[r2SCAN+rVV10] In3ZnAsSe4 (P1): distance to the next valence band = 0.01 eV
[r2SCAN+rVV10] HfAg2Cl6 (P-31m): distance to the next valence band = 0.00 eV
[r2SCAN+rVV10] C22H12N2 (P21/c): distance to the next valence band = 0.00 eV
[r2SCAN+rVV10] C14H17NO2S3 (P-1): distance to the next valence band = 0.00 eV
[DFT (r2SCAN)] La2PbF8 (C2/m): distance to the next valence band = 1.14 eV
[r2SCAN+rVV10] C5H6ClNO5 (P-1): distance to the next valence band = 0.24 eV
[r2SCAN+rVV10] VRbOCl4 (C2): distance to the next valence band = 0.20 eV
[DFT (r2SCAN)] LiPaPd2As2 (P-3m1): distance to the next valence band = 0.00 eV
[r2SCAN+rVV10] AgTl3K2Br6 (C2/m): distance to the next valence band = 0.11 eV
[r2SCAN+rVV10] AcTbNa2Se4 (P2/m): distance to the next valence band = 0.01 eV
[DFT (r2SCAN)] La2TeF4 (R-3m): distance to the next valence band = 0.00 eV
[r2SCAN+rVV10] nitrochlorobenzene (P-1): distance to the next valence band = 0.02 eV
[DFT (r2SCAN)] CuCa2O2Cl (R-3m): distance to the next valence band = 0.00 eV
[r2SCAN+rVV10] NbSeBr3 (P2/c): distance to the next valence band = 0.04 eV
[r2SCAN+rVV10] KNaTl2Br8 (I-4): distance to the next valence band = 0.00 eV
[r2SCAN+rVV10] PtAg2Br6 (R-3): distance to the next valence band = 0.00 eV
[r2SCAN+rVV10] HfCs4Te4 (I-42m): distance to the next valence band = 0.00 eV
[r2SCAN+rVV10] C18H4F10N2O (P1): distance to the next valence band = 0.55 eV
[r2SCAN+rVV10] C9H16Cl2NO8Pr (P-1): distance to the next valence band = 0.03 eV
[r2SCAN+rVV10] C12H4Cl4S4 (P21/c): distance to the next valence band = 0.00 eV
[DFT (r2SCAN)] VCeKO5 (C2/c): distance to the next valence band = 0.40 eV
[DFT (r2SCAN)] SnBi2O5 (Pnma): distance to the next valence band = 0.00 eV
[DFT (r2SCAN)] LiCu2AsS4 (I-42m): distance to the next valence band = 0.00 eV
[r2SCAN+rVV10] C13H6CrO5 (P-1): distance to the next valence band = 0.00 eV
[DFT (r2SCAN)] SnMgSe2 (R-3m): distance to the next valence band = 2.00 eV
[r2SCAN+rVV10] BaSr4S5 (Immm): distance to the next valence band = 0.00 eV
[r2SCAN+rVV10] SnAg2SrSe2S2 (C2): distance to the next valence band = 1.88 eV
[DFT (r2SCAN)] PdCa6O8 (Fm-3m): distance to the next valence band = 0.00 eV
[r2SCAN+rVV10] TlRbSe5 (Cm): distance to the next valence band = 0.64 eV
[DFT (r2SCAN)] Na5BrCl4 (R-3m): distance to the next valence band = 0.00 eV
[r2SCAN+rVV10] CsAgIn2Cl8 (R-3): distance to the next valence band = 0.00 eV
[DFT (r2SCAN)] PdRb2Te3O12 (R-3m): distance to the next valence band = 0.00 eV